Calculated properties

* Ca2GeS4 in #4, N at the S position (site 3 of 4), substituted fraction x = 1/16: r2SCAN meta-GGA total magnetic moment per cell 1 μB, highest spin magnetic moment among all atomic sites 0.619 μB